Relaxed structures from a DFT study of N at the Σ19 (331)[1-10] symmetric tilt grain boundary in fcc Cu

They can include metastable forms and reference structures, such as a clean host or a free molecule. Learned potentials proposed many of the starting structures, and made any amorphous part.

A periodic cell (Cu224N), relaxed in r2SCAN with the first 40 atoms held:
225
Lattice="10.1135 0 0 5.0567 11.0209 0 0 0 23.4153" pbc="T T T"
Cu 6.321 10.588 0.041
Cu 8.849 10.588 0.041
Cu 11.377 10.588 0.041
Cu 13.906 10.588 0.041
Cu 3.793 7.366 0.924
Cu 6.321 7.366 0.924
Cu 8.849 7.366 0.924
Cu 11.377 7.366 0.924
Cu 2.528 1.456 1.102
Cu 5.057 1.456 1.102
Cu 7.585 1.456 1.102
Cu 10.113 1.456 1.102
Cu 3.793 3.481 1.735
Cu 6.321 3.481 1.735
Cu 8.849 3.481 1.735
Cu 11.377 3.481 1.735
Cu 5.057 9.271 1.764
Cu 7.585 9.271 1.764
Cu 10.113 9.271 1.764
Cu 12.641 9.271 1.764
Cu 2.528 3.761 21.651
Cu 5.057 3.761 21.651
Cu 7.585 3.761 21.651
Cu 10.113 3.761 21.651
Cu 6.321 8.992 21.681
Cu 8.849 8.992 21.681
Cu 11.377 8.992 21.681
Cu 13.906 8.992 21.681
Cu 5.057 6.966 22.313
Cu 7.585 6.966 22.313
Cu 10.113 6.966 22.313
Cu 12.641 6.966 22.313
Cu 1.264 1.856 22.492
Cu 3.793 1.856 22.492
Cu 6.321 1.856 22.492
Cu 8.849 1.856 22.492
Cu 3.793 5.078 23.374
Cu 6.321 5.078 23.374
Cu 8.849 5.078 23.374
Cu 11.377 5.078 23.374
Cu 5.056 5.628 2.307
Cu 7.584 5.629 2.311
Cu 10.112 5.629 2.31
Cu 12.642 5.628 2.31
Cu 1.263 0.127 2.712
Cu 3.791 0.129 2.716
Cu 6.319 0.129 2.717
Cu 8.848 0.127 2.711
Cu 3.791 7.695 3.336
Cu 6.32 7.695 3.337
Cu 8.849 7.697 3.338
Cu 11.376 7.697 3.337
Cu 2.527 2.154 3.48
Cu 5.056 2.154 3.485
Cu 7.584 2.154 3.479
Cu 10.113 2.153 3.478
Cu 3.793 4.243 4.113
Cu 6.319 4.244 4.113
Cu 8.848 4.244 4.111
Cu 11.378 4.243 4.112
Cu 5.055 9.687 4.278
Cu 7.584 9.689 4.279
Cu 10.112 9.692 4.283
Cu 12.64 9.689 4.279
Cu 5.056 6.253 4.915
Cu 7.585 6.255 4.915
Cu 10.113 6.254 4.916
Cu 12.641 6.255 4.916
Cu 1.265 0.685 5.134
Cu 3.79 0.688 5.145
Cu 6.322 0.688 5.145
Cu 8.847 0.686 5.134
Cu 2.528 2.752 5.846
Cu 7.583 2.752 5.845
Cu 10.112 2.752 5.839
Cu 3.789 8.255 5.847
Cu 6.322 8.255 5.847
Cu 8.85 8.257 5.85
Cu 11.375 8.257 5.85
Cu 5.056 2.748 5.856
Cu 3.79 4.81 6.557
Cu 6.321 4.809 6.556
Cu 8.847 4.812 6.558
Cu 11.377 4.812 6.558
Cu 5.055 10.258 6.769
Cu 7.587 10.259 6.783
Cu 10.112 10.263 6.788
Cu 12.637 10.258 6.781
Cu 5.056 6.828 7.413
Cu 7.588 6.825 7.421
Cu 10.113 6.826 7.422
Cu 12.637 6.825 7.421
Cu 1.267 1.257 7.567
Cu 3.793 1.257 7.588
Cu 6.318 1.257 7.587
Cu 8.843 1.258 7.565
Cu 2.528 3.345 8.222
Cu 7.583 3.344 8.22
Cu 10.112 3.346 8.204
Cu 5.056 3.352 8.22
Cu 6.324 8.81 8.357
Cu 8.851 8.814 8.366
Cu 11.375 8.814 8.365
Cu 13.901 8.81 8.357
Cu 3.794 5.38 8.982
Cu 6.317 5.379 8.982
Cu 8.853 5.368 8.996
Cu 11.372 5.369 8.997
Cu 5.055 10.841 9.303
Cu 7.589 10.881 9.378
Cu 10.111 10.886 9.39
Cu 12.632 10.881 9.377
Cu 1.288 2.005 9.93
Cu 8.819 2.002 9.928
Cu 10.11 7.249 9.948
Cu 5.055 7.258 9.946
Cu 7.581 7.252 9.945
Cu 12.641 7.252 9.945
Cu 3.797 2.014 9.967
Cu 6.309 2.014 9.967
Cu 5.053 4.046 10.603
Cu 10.113 4.026 10.602
Cu 2.549 4.059 10.601
Cu 7.56 4.059 10.599
Cu 6.315 9.173 10.774
Cu 8.844 9.156 10.782
Cu 11.371 9.156 10.781
Cu 13.902 9.174 10.774
N 10.103 2.065 11.527
Cu 3.793 5.939 11.67
Cu 6.315 5.938 11.669
Cu 8.848 5.927 11.663
Cu 11.373 5.929 11.662
Cu 1.287 0.432 11.769
Cu 3.8 0.422 11.755
Cu 6.315 0.422 11.755
Cu 8.828 0.431 11.772
Cu 3.802 3.65 12.638
Cu 6.315 3.65 12.637
Cu 8.826 3.65 12.648
Cu 11.406 3.656 12.654
Cu 5.055 9.549 12.81
Cu 10.111 9.542 12.81
Cu 7.577 9.56 12.804
Cu 12.646 9.558 12.804
Cu 6.32 7.528 13.449
Cu 8.842 7.528 13.439
Cu 11.38 7.528 13.441
Cu 2.564 1.743 13.528
Cu 5.058 1.74 13.48
Cu 7.552 1.744 13.526
Cu 10.115 1.75 13.537
Cu 3.791 7.528 13.451
Cu 2.525 5.376 14.02
Cu 5.056 5.389 14.031
Cu 7.589 5.373 14.017
Cu 10.113 5.386 14.027
Cu 6.325 10.873 14.436
Cu 8.854 10.867 14.431
Cu 11.374 10.867 14.43
Cu 13.902 10.873 14.435
Cu 3.797 3.322 15.06
Cu 6.316 3.323 15.059
Cu 8.845 3.322 15.069
Cu 11.382 3.321 15.072
Cu 10.114 8.847 15.192
Cu 12.641 8.85 15.194
Cu 5.057 8.85 15.197
Cu 7.587 8.851 15.193
Cu 3.789 6.763 15.829
Cu 6.325 6.762 15.826
Cu 8.849 6.764 15.826
Cu 11.377 6.764 15.828
Cu 2.529 1.313 16.008
Cu 5.057 1.316 15.995
Cu 7.584 1.313 16.006
Cu 10.113 1.317 15.995
Cu 2.53 4.756 16.642
Cu 5.056 4.758 16.636
Cu 7.584 4.756 16.64
Cu 10.113 4.759 16.644
Cu 6.322 10.316 16.861
Cu 8.849 10.318 16.859
Cu 11.376 10.318 16.858
Cu 13.905 10.315 16.862
Cu 1.264 2.748 17.574
Cu 3.791 2.749 17.567
Cu 8.849 2.75 17.572
Cu 6.321 2.75 17.566
Cu 5.056 8.255 17.563
Cu 7.584 8.259 17.565
Cu 10.112 8.258 17.563
Cu 12.64 8.258 17.566
Cu 3.794 6.2 18.276
Cu 6.319 6.2 18.275
Cu 8.847 6.201 18.275
Cu 11.378 6.201 18.276
Cu 2.528 0.742 18.503
Cu 5.057 0.745 18.5
Cu 7.586 0.743 18.501
Cu 10.113 0.744 18.497
Cu 2.529 4.181 19.139
Cu 5.057 4.181 19.135
Cu 7.585 4.183 19.138
Cu 10.114 4.184 19.138
Cu 6.319 9.751 19.302
Cu 8.849 9.751 19.301
Cu 11.377 9.752 19.302
Cu 13.906 9.751 19.303
Cu 5.056 7.665 19.935
Cu 7.583 7.665 19.934
Cu 10.112 7.665 19.933
Cu 12.642 7.665 19.934
Cu 1.264 2.187 20.079
Cu 3.793 2.187 20.078
Cu 6.321 2.187 20.078
Cu 8.85 2.188 20.079
Cu 3.793 5.64 20.702
Cu 6.32 5.64 20.701
Cu 8.849 5.641 20.701
Cu 11.378 5.641 20.702
Cu 2.527 0.118 21.101
Cu 5.056 0.118 21.106
Cu 7.586 0.118 21.102
Cu 10.113 0.12 21.101

A periodic cell (Cu224N), relaxed in r2SCAN with the first 40 atoms held:
225
Lattice="10.1135 0 0 5.0567 11.0209 0 0 0 23.4153" pbc="T T T"
Cu 6.321 10.588 0.041
Cu 8.849 10.588 0.041
Cu 11.377 10.588 0.041
Cu 13.906 10.588 0.041
Cu 3.793 7.366 0.924
Cu 6.321 7.366 0.924
Cu 8.849 7.366 0.924
Cu 11.377 7.366 0.924
Cu 2.528 1.456 1.102
Cu 5.057 1.456 1.102
Cu 7.585 1.456 1.102
Cu 10.113 1.456 1.102
Cu 3.793 3.481 1.735
Cu 6.321 3.481 1.735
Cu 8.849 3.481 1.735
Cu 11.377 3.481 1.735
Cu 5.057 9.271 1.764
Cu 7.585 9.271 1.764
Cu 10.113 9.271 1.764
Cu 12.641 9.271 1.764
Cu 2.528 3.761 21.651
Cu 5.057 3.761 21.651
Cu 7.585 3.761 21.651
Cu 10.113 3.761 21.651
Cu 6.321 8.992 21.681
Cu 8.849 8.992 21.681
Cu 11.377 8.992 21.681
Cu 13.906 8.992 21.681
Cu 5.057 6.966 22.313
Cu 7.585 6.966 22.313
Cu 10.113 6.966 22.313
Cu 12.641 6.966 22.313
Cu 1.264 1.856 22.492
Cu 3.793 1.856 22.492
Cu 6.321 1.856 22.492
Cu 8.849 1.856 22.492
Cu 3.793 5.078 23.374
Cu 6.321 5.078 23.374
Cu 8.849 5.078 23.374
Cu 11.377 5.078 23.374
Cu 5.056 5.635 2.311
Cu 7.585 5.636 2.31
Cu 10.114 5.635 2.308
Cu 12.642 5.634 2.309
Cu 1.264 0.133 2.714
Cu 3.792 0.134 2.714
Cu 6.32 0.134 2.713
Cu 8.849 0.133 2.714
Cu 3.792 7.705 3.34
Cu 6.32 7.706 3.342
Cu 8.849 7.705 3.338
Cu 11.377 7.701 3.34
Cu 2.528 2.169 3.478
Cu 5.057 2.17 3.476
Cu 7.586 2.17 3.476
Cu 10.114 2.169 3.478
Cu 3.793 4.266 4.111
Cu 6.322 4.268 4.113
Cu 8.851 4.266 4.11
Cu 11.378 4.267 4.113
Cu 5.056 9.703 4.284
Cu 7.584 9.704 4.284
Cu 10.113 9.7 4.28
Cu 12.642 9.701 4.28
Cu 5.056 6.275 4.928
Cu 7.586 6.276 4.928
Cu 10.112 6.273 4.927
Cu 12.644 6.272 4.928
Cu 1.265 0.714 5.133
Cu 3.793 0.716 5.128
Cu 6.322 0.714 5.124
Cu 8.852 0.716 5.129
Cu 2.528 2.793 5.84
Cu 5.058 2.791 5.835
Cu 7.587 2.791 5.835
Cu 10.116 2.793 5.84
Cu 6.321 8.276 5.86
Cu 8.85 8.273 5.855
Cu 11.378 8.268 5.854
Cu 13.906 8.273 5.857
Cu 3.795 4.846 6.573
Cu 6.321 4.845 6.571
Cu 8.847 4.845 6.571
Cu 11.378 4.851 6.573
Cu 5.057 10.293 6.774
Cu 7.586 10.293 6.773
Cu 10.11 10.299 6.761
Cu 12.646 10.3 6.761
Cu 5.06 6.854 7.446
Cu 7.583 6.853 7.443
Cu 3.788 1.314 7.548
Cu 6.321 1.318 7.537
Cu 8.855 1.314 7.548
Cu 10.112 6.855 7.457
Cu 12.645 6.855 7.46
Cu 1.265 1.31 7.553
Cu 2.527 3.393 8.22
Cu 5.053 3.388 8.217
Cu 7.59 3.388 8.217
Cu 10.116 3.393 8.22
Cu 8.856 8.841 8.349
Cu 11.379 8.853 8.318
Cu 13.902 8.842 8.353
Cu 6.323 8.851 8.357
Cu 3.791 5.421 9.031
Cu 6.321 5.406 9.018
Cu 8.852 5.42 9.029
Cu 11.379 5.412 9.023
Cu 5.065 10.951 9.324
Cu 7.577 10.95 9.324
Cu 10.104 10.969 9.3
Cu 12.652 10.97 9.3
Cu 1.264 2.03 9.95
Cu 3.788 2.032 9.948
Cu 6.32 2.035 9.935
Cu 8.852 2.031 9.946
Cu 5.06 7.304 9.983
Cu 7.579 7.304 9.98
Cu 10.086 7.312 10.034
Cu 12.667 7.315 10.039
Cu 2.534 4.03 10.608
Cu 5.059 4.029 10.603
Cu 7.583 4.029 10.603
Cu 10.106 4.029 10.607
Cu 6.317 9.249 10.749
Cu 8.798 9.3 10.716
Cu 13.951 9.303 10.719
Cu 11.378 9.401 10.665
N 11.367 7.706 11.527
Cu 11.374 5.799 11.733
Cu 3.84 5.886 11.699
Cu 6.32 5.914 11.665
Cu 8.798 5.885 11.697
Cu 1.269 0.467 11.767
Cu 3.803 0.476 11.771
Cu 6.324 0.519 11.785
Cu 8.849 0.48 11.772
Cu 3.794 3.599 12.633
Cu 6.326 3.608 12.628
Cu 8.857 3.598 12.633
Cu 11.382 3.564 12.624
Cu 5.058 9.542 12.798
Cu 7.586 9.541 12.796
Cu 10.101 9.542 12.775
Cu 12.659 9.546 12.78
Cu 6.322 7.511 13.441
Cu 2.535 1.716 13.524
Cu 5.059 1.736 13.527
Cu 7.59 1.735 13.528
Cu 10.115 1.715 13.525
Cu 3.829 7.501 13.485
Cu 8.816 7.501 13.482
Cu 11.379 7.495 13.481
Cu 2.54 5.334 14.049
Cu 5.063 5.35 14.03
Cu 7.586 5.349 14.028
Cu 10.106 5.333 14.049
Cu 8.863 10.846 14.423
Cu 13.899 10.847 14.427
Cu 6.324 10.854 14.434
Cu 11.38 10.853 14.418
Cu 3.795 3.296 15.07
Cu 6.323 3.307 15.065
Cu 8.851 3.295 15.07
Cu 11.38 3.294 15.066
Cu 5.065 8.843 15.198
Cu 7.583 8.843 15.196
Cu 10.116 8.835 15.186
Cu 12.644 8.836 15.188
Cu 3.792 6.75 15.841
Cu 11.381 6.75 15.828
Cu 6.324 6.752 15.829
Cu 8.855 6.75 15.839
Cu 2.535 1.291 16.007
Cu 5.06 1.297 16.007
Cu 7.583 1.296 16.009
Cu 10.111 1.291 16.009
Cu 2.53 4.739 16.641
Cu 5.058 4.744 16.64
Cu 7.588 4.744 16.639
Cu 10.117 4.738 16.642
Cu 6.322 10.305 16.866
Cu 8.851 10.302 16.859
Cu 11.379 10.305 16.857
Cu 13.906 10.303 16.861
Cu 1.265 2.733 17.568
Cu 3.794 2.737 17.573
Cu 6.321 2.739 17.571
Cu 8.849 2.736 17.573
Cu 5.056 8.246 17.565
Cu 7.588 8.246 17.564
Cu 12.642 8.249 17.566
Cu 10.116 8.25 17.565
Cu 3.792 6.19 18.278
Cu 6.323 6.19 18.277
Cu 8.852 6.189 18.277
Cu 11.379 6.191 18.274
Cu 2.528 0.734 18.506
Cu 5.056 0.734 18.502
Cu 7.585 0.734 18.503
Cu 10.113 0.734 18.507
Cu 2.528 4.173 19.136
Cu 5.057 4.175 19.138
Cu 7.585 4.175 19.138
Cu 10.115 4.173 19.136
Cu 6.321 9.743 19.302
Cu 8.85 9.746 19.304
Cu 11.378 9.746 19.303
Cu 13.906 9.745 19.305
Cu 5.056 7.659 19.934
Cu 7.585 7.659 19.935
Cu 10.114 7.66 19.934
Cu 12.641 7.66 19.934
Cu 1.264 2.183 20.08
Cu 3.792 2.184 20.079
Cu 6.32 2.182 20.078
Cu 8.848 2.182 20.08
Cu 3.791 5.637 20.701
Cu 6.321 5.637 20.704
Cu 8.85 5.637 20.701
Cu 11.377 5.636 20.701
Cu 2.528 0.116 21.105
Cu 5.057 0.117 21.106
Cu 7.586 0.117 21.105
Cu 10.114 0.117 21.103

A periodic cell (Cu224N), relaxed in r2SCAN with the first 40 atoms held:
225
Lattice="10.1135 0 0 5.0567 11.0209 0 0 0 23.4153" pbc="T T T"
Cu 6.321 10.588 0.041
Cu 8.849 10.588 0.041
Cu 11.377 10.588 0.041
Cu 13.906 10.588 0.041
Cu 3.793 7.366 0.924
Cu 6.321 7.366 0.924
Cu 8.849 7.366 0.924
Cu 11.377 7.366 0.924
Cu 2.528 1.456 1.102
Cu 5.057 1.456 1.102
Cu 7.585 1.456 1.102
Cu 10.113 1.456 1.102
Cu 3.793 3.481 1.735
Cu 6.321 3.481 1.735
Cu 8.849 3.481 1.735
Cu 11.377 3.481 1.735
Cu 5.057 9.271 1.764
Cu 7.585 9.271 1.764
Cu 10.113 9.271 1.764
Cu 12.641 9.271 1.764
Cu 2.528 3.761 21.651
Cu 5.057 3.761 21.651
Cu 7.585 3.761 21.651
Cu 10.113 3.761 21.651
Cu 6.321 8.992 21.681
Cu 8.849 8.992 21.681
Cu 11.377 8.992 21.681
Cu 13.906 8.992 21.681
Cu 5.057 6.966 22.313
Cu 7.585 6.966 22.313
Cu 10.113 6.966 22.313
Cu 12.641 6.966 22.313
Cu 1.264 1.856 22.492
Cu 3.793 1.856 22.492
Cu 6.321 1.856 22.492
Cu 8.849 1.856 22.492
Cu 3.793 5.078 23.374
Cu 6.321 5.078 23.374
Cu 8.849 5.078 23.374
Cu 11.377 5.078 23.374
Cu 5.056 5.627 2.303
Cu 7.583 5.627 2.31
Cu 10.112 5.629 2.308
Cu 12.642 5.626 2.306
Cu 1.263 0.125 2.709
Cu 3.791 0.127 2.715
Cu 6.319 0.128 2.715
Cu 8.847 0.126 2.708
Cu 3.788 7.694 3.332
Cu 6.319 7.693 3.331
Cu 8.848 7.697 3.336
Cu 11.375 7.698 3.336
Cu 2.527 2.15 3.479
Cu 5.055 2.148 3.483
Cu 7.583 2.15 3.479
Cu 10.112 2.151 3.474
Cu 3.793 4.235 4.109
Cu 6.317 4.236 4.109
Cu 8.848 4.24 4.106
Cu 11.376 4.238 4.108
Cu 5.053 9.681 4.272
Cu 7.583 9.688 4.279
Cu 10.111 9.691 4.281
Cu 12.638 9.689 4.28
Cu 5.054 6.246 4.902
Cu 7.585 6.248 4.903
Cu 12.637 6.247 4.905
Cu 10.112 6.252 4.911
Cu 1.261 0.679 5.126
Cu 3.789 0.683 5.146
Cu 6.32 0.684 5.146
Cu 8.848 0.68 5.127
Cu 2.528 2.747 5.841
Cu 7.58 2.747 5.842
Cu 10.11 2.746 5.835
Cu 3.786 8.245 5.835
Cu 6.322 8.245 5.835
Cu 8.847 8.255 5.847
Cu 11.373 8.255 5.846
Cu 5.054 2.738 5.858
Cu 3.788 4.802 6.545
Cu 6.318 4.801 6.545
Cu 8.846 4.802 6.548
Cu 11.373 4.803 6.548
Cu 5.053 10.243 6.763
Cu 7.58 10.254 6.782
Cu 10.109 10.26 6.785
Cu 12.639 10.253 6.781
Cu 5.054 6.814 7.393
Cu 7.585 6.812 7.403
Cu 10.11 6.817 7.413
Cu 12.634 6.812 7.404
Cu 1.27 1.259 7.541
Cu 8.837 1.258 7.542
Cu 3.79 1.251 7.596
Cu 6.317 1.251 7.597
Cu 2.539 3.348 8.214
Cu 5.053 3.349 8.219
Cu 7.566 3.344 8.216
Cu 10.108 3.344 8.205
Cu 6.325 8.785 8.35
Cu 13.894 8.786 8.35
Cu 8.85 8.806 8.358
Cu 11.369 8.806 8.359
Cu 3.793 5.372 8.969
Cu 6.312 5.371 8.969
Cu 8.845 5.356 8.975
Cu 11.373 5.356 8.976
Cu 5.055 10.762 9.258
Cu 7.616 10.852 9.358
Cu 10.109 10.885 9.406
Cu 12.602 10.851 9.357
Cu 1.35 2.065 9.924
Cu 8.746 2.058 9.931
Cu 5.051 7.237 9.918
Cu 7.589 7.231 9.92
Cu 10.107 7.236 9.932
Cu 12.626 7.231 9.922
Cu 3.808 2.021 9.983
Cu 6.288 2.021 9.984
Cu 2.539 4.078 10.615
Cu 5.05 4.069 10.609
Cu 7.563 4.077 10.613
Cu 10.108 4.071 10.613
N 10.111 1.019 10.7
Cu 6.327 9.097 10.801
Cu 8.843 9.14 10.781
Cu 11.37 9.139 10.782
Cu 13.888 9.096 10.802
Cu 3.785 5.964 11.672
Cu 6.31 5.964 11.67
Cu 8.838 5.952 11.67
Cu 11.368 5.952 11.671
Cu 1.358 0.375 11.839
Cu 3.821 0.406 11.768
Cu 6.303 0.405 11.769
Cu 8.765 0.37 11.848
Cu 3.799 3.681 12.647
Cu 6.317 3.681 12.646
Cu 8.841 3.695 12.663
Cu 11.389 3.695 12.664
Cu 5.058 9.515 12.829
Cu 7.605 9.519 12.827
Cu 10.113 9.517 12.818
Cu 12.621 9.515 12.829
Cu 2.547 1.774 13.505
Cu 5.06 1.765 13.476
Cu 7.572 1.775 13.502
Cu 10.116 1.777 13.53
Cu 3.794 7.523 13.476
Cu 6.325 7.522 13.474
Cu 8.853 7.51 13.476
Cu 11.377 7.508 13.478
Cu 2.538 5.392 14.057
Cu 5.058 5.391 14.051
Cu 7.578 5.393 14.057
Cu 10.114 5.381 14.058
Cu 6.33 10.883 14.425
Cu 8.857 10.888 14.419
Cu 11.375 10.888 14.417
Cu 13.901 10.882 14.425
Cu 3.799 3.324 15.066
Cu 6.317 3.324 15.065
Cu 8.847 3.318 15.07
Cu 11.383 3.318 15.071
Cu 5.06 8.863 15.213
Cu 7.593 8.861 15.211
Cu 10.116 8.865 15.201
Cu 12.64 8.859 15.213
Cu 8.853 6.771 15.848
Cu 11.376 6.77 15.85
Cu 3.795 6.777 15.852
Cu 6.321 6.777 15.851
Cu 2.531 1.316 16.003
Cu 5.058 1.322 15.991
Cu 7.584 1.317 16.002
Cu 10.114 1.312 16.007
Cu 2.529 4.758 16.645
Cu 5.058 4.761 16.647
Cu 7.587 4.758 16.643
Cu 10.115 4.755 16.648
Cu 6.324 10.325 16.862
Cu 8.851 10.329 16.858
Cu 11.379 10.329 16.858
Cu 13.906 10.325 16.863
Cu 1.265 2.746 17.573
Cu 3.793 2.749 17.569
Cu 8.85 2.747 17.572
Cu 6.322 2.75 17.568
Cu 5.057 8.269 17.58
Cu 7.587 8.266 17.576
Cu 10.114 8.267 17.569
Cu 12.642 8.265 17.578
Cu 3.792 6.203 18.283
Cu 6.321 6.203 18.282
Cu 8.849 6.204 18.283
Cu 11.378 6.204 18.283
Cu 2.529 0.745 18.506
Cu 5.057 0.748 18.5
Cu 7.586 0.746 18.505
Cu 10.114 0.745 18.507
Cu 2.529 4.182 19.139
Cu 5.057 4.182 19.138
Cu 7.585 4.182 19.137
Cu 10.114 4.183 19.138
Cu 6.322 9.757 19.307
Cu 8.85 9.756 19.303
Cu 11.378 9.756 19.304
Cu 13.906 9.756 19.308
Cu 5.056 7.665 19.939
Cu 7.584 7.667 19.94
Cu 10.112 7.667 19.936
Cu 12.641 7.667 19.941
Cu 1.264 2.189 20.08
Cu 3.792 2.188 20.079
Cu 6.32 2.188 20.079
Cu 8.849 2.189 20.08
Cu 3.792 5.639 20.704
Cu 6.321 5.639 20.704
Cu 8.849 5.639 20.703
Cu 11.377 5.64 20.703
Cu 2.529 0.12 21.107
Cu 5.057 0.119 21.105
Cu 7.585 0.12 21.107
Cu 10.114 0.12 21.108

A periodic cell (Cu224N), relaxed in r2SCAN with the first 40 atoms held:
225
Lattice="10.1135 0 0 5.0567 11.0209 0 0 0 23.4153" pbc="T T T"
Cu 6.321 10.588 0.041
Cu 8.849 10.588 0.041
Cu 11.377 10.588 0.041
Cu 13.906 10.588 0.041
Cu 3.793 7.366 0.924
Cu 6.321 7.366 0.924
Cu 8.849 7.366 0.924
Cu 11.377 7.366 0.924
Cu 2.528 1.456 1.102
Cu 5.057 1.456 1.102
Cu 7.585 1.456 1.102
Cu 10.113 1.456 1.102
Cu 3.793 3.481 1.735
Cu 6.321 3.481 1.735
Cu 8.849 3.481 1.735
Cu 11.377 3.481 1.735
Cu 5.057 9.271 1.764
Cu 7.585 9.271 1.764
Cu 10.113 9.271 1.764
Cu 12.641 9.271 1.764
Cu 2.528 3.761 21.651
Cu 5.057 3.761 21.651
Cu 7.585 3.761 21.651
Cu 10.113 3.761 21.651
Cu 6.321 8.992 21.681
Cu 8.849 8.992 21.681
Cu 11.377 8.992 21.681
Cu 13.906 8.992 21.681
Cu 5.057 6.966 22.313
Cu 7.585 6.966 22.313
Cu 10.113 6.966 22.313
Cu 12.641 6.966 22.313
Cu 1.264 1.856 22.492
Cu 3.793 1.856 22.492
Cu 6.321 1.856 22.492
Cu 8.849 1.856 22.492
Cu 3.793 5.078 23.374
Cu 6.321 5.078 23.374
Cu 8.849 5.078 23.374
Cu 11.377 5.078 23.374
Cu 5.058 5.628 2.306
Cu 7.586 5.631 2.308
Cu 10.114 5.631 2.308
Cu 12.642 5.631 2.304
Cu 1.264 0.128 2.707
Cu 3.792 0.129 2.715
Cu 6.32 0.129 2.715
Cu 8.847 0.128 2.705
Cu 3.791 7.697 3.333
Cu 6.322 7.697 3.334
Cu 8.851 7.701 3.338
Cu 11.377 7.701 3.337
Cu 2.531 2.155 3.475
Cu 5.057 2.155 3.482
Cu 7.583 2.156 3.474
Cu 10.113 2.156 3.471
Cu 3.793 4.244 4.109
Cu 6.322 4.244 4.108
Cu 8.85 4.248 4.105
Cu 11.38 4.248 4.105
Cu 5.056 9.692 4.27
Cu 7.585 9.693 4.279
Cu 10.114 9.696 4.284
Cu 12.641 9.694 4.278
Cu 5.057 6.254 4.905
Cu 7.586 6.256 4.91
Cu 10.115 6.26 4.916
Cu 12.642 6.256 4.909
Cu 1.266 0.693 5.12
Cu 3.792 0.692 5.142
Cu 6.323 0.693 5.142
Cu 8.849 0.693 5.12
Cu 2.528 2.757 5.838
Cu 5.058 2.753 5.849
Cu 7.587 2.756 5.837
Cu 10.115 2.761 5.826
Cu 3.792 8.258 5.837
Cu 6.322 8.257 5.838
Cu 8.851 8.262 5.851
Cu 11.377 8.263 5.851
Cu 3.793 4.811 6.549
Cu 6.321 4.81 6.548
Cu 8.852 4.811 6.55
Cu 11.375 4.811 6.55
Cu 5.058 10.268 6.755
Cu 7.587 10.269 6.777
Cu 10.114 10.27 6.787
Cu 12.641 10.269 6.775
Cu 5.058 6.818 7.401
Cu 7.591 6.821 7.406
Cu 10.114 6.831 7.424
Cu 12.637 6.821 7.405
Cu 1.273 1.277 7.543
Cu 8.842 1.276 7.541
Cu 3.798 1.27 7.581
Cu 6.317 1.27 7.58
Cu 10.114 3.344 8.202
Cu 2.541 3.354 8.209
Cu 5.057 3.352 8.226
Cu 7.574 3.353 8.208
Cu 6.331 8.803 8.33
Cu 13.898 8.802 8.329
Cu 8.853 8.824 8.366
Cu 11.376 8.824 8.365
Cu 3.79 5.373 8.979
Cu 6.323 5.372 8.979
Cu 8.852 5.359 8.978
Cu 11.376 5.359 8.978
Cu 5.057 10.927 9.223
Cu 7.623 10.903 9.343
Cu 12.604 10.904 9.341
Cu 10.113 10.903 9.397
Cu 1.282 2.043 9.922
Cu 8.83 2.044 9.922
Cu 5.056 7.244 9.912
Cu 7.606 7.237 9.924
Cu 10.113 7.234 9.939
Cu 12.618 7.237 9.925
Cu 3.793 2.024 9.981
Cu 6.319 2.024 9.981
Cu 10.112 4.042 10.603
Cu 2.531 4.057 10.607
Cu 5.055 4.061 10.607
Cu 7.579 4.057 10.606
Cu 6.413 9.111 10.761
Cu 13.81 9.111 10.759
Cu 8.868 9.155 10.784
Cu 11.352 9.156 10.784
N 5.055 10.439 11.101
Cu 8.85 5.929 11.675
Cu 11.37 5.928 11.675
Cu 3.787 5.964 11.662
Cu 6.32 5.965 11.662
Cu 3.818 0.434 11.772
Cu 6.294 0.434 11.773
Cu 1.374 0.545 11.831
Cu 8.738 0.546 11.829
Cu 8.848 3.636 12.631
Cu 11.382 3.634 12.631
Cu 3.801 3.685 12.643
Cu 6.317 3.687 12.643
Cu 7.613 9.548 12.835
Cu 10.112 9.548 12.824
Cu 12.612 9.548 12.833
Cu 5.055 9.538 12.855
Cu 2.56 1.782 13.525
Cu 5.057 1.778 13.496
Cu 7.554 1.783 13.524
Cu 10.114 1.772 13.544
Cu 3.784 7.526 13.475
Cu 6.329 7.527 13.474
Cu 8.853 7.521 13.458
Cu 11.374 7.521 13.457
Cu 2.526 5.384 14.033
Cu 5.057 5.402 14.044
Cu 7.589 5.386 14.033
Cu 10.114 5.376 14.026
Cu 8.857 10.897 14.436
Cu 11.372 10.897 14.434
Cu 13.895 10.898 14.45
Cu 6.332 10.898 14.451
Cu 3.797 3.341 15.071
Cu 6.317 3.341 15.07
Cu 8.847 3.333 15.069
Cu 11.38 3.333 15.07
Cu 5.058 8.87 15.198
Cu 7.589 8.867 15.205
Cu 10.115 8.864 15.201
Cu 12.641 8.866 15.204
Cu 3.79 6.775 15.847
Cu 6.324 6.776 15.847
Cu 8.851 6.774 15.834
Cu 11.377 6.774 15.834
Cu 2.531 1.332 16.015
Cu 5.057 1.334 16.001
Cu 7.582 1.332 16.014
Cu 10.113 1.327 16.022
Cu 2.527 4.766 16.647
Cu 7.587 4.766 16.646
Cu 10.114 4.767 16.644
Cu 5.057 4.771 16.65
Cu 6.322 10.329 16.872
Cu 8.85 10.332 16.863
Cu 11.377 10.332 16.862
Cu 13.905 10.33 16.871
Cu 3.795 2.76 17.575
Cu 6.319 2.761 17.574
Cu 8.849 2.76 17.579
Cu 11.378 2.76 17.579
Cu 5.057 8.268 17.566
Cu 7.585 8.27 17.569
Cu 10.114 8.269 17.569
Cu 12.642 8.27 17.569
Cu 3.791 6.208 18.285
Cu 6.322 6.208 18.285
Cu 8.849 6.21 18.279
Cu 11.377 6.21 18.279
Cu 2.529 0.752 18.508
Cu 5.057 0.753 18.504
Cu 7.584 0.752 18.508
Cu 10.114 0.751 18.511
Cu 2.529 4.19 19.14
Cu 5.057 4.19 19.141
Cu 7.584 4.19 19.14
Cu 10.113 4.192 19.141
Cu 6.321 9.758 19.308
Cu 8.851 9.759 19.304
Cu 11.377 9.759 19.305
Cu 13.906 9.758 19.308
Cu 5.056 7.669 19.935
Cu 7.584 7.67 19.935
Cu 10.112 7.669 19.937
Cu 12.642 7.67 19.936
Cu 1.264 2.194 20.082
Cu 3.792 2.193 20.081
Cu 6.32 2.193 20.081
Cu 8.849 2.194 20.082
Cu 3.792 5.642 20.707
Cu 6.32 5.643 20.707
Cu 8.848 5.643 20.703
Cu 11.378 5.643 20.703
Cu 2.528 0.121 21.105
Cu 5.057 0.122 21.106
Cu 7.585 0.12 21.106
Cu 10.113 0.122 21.106
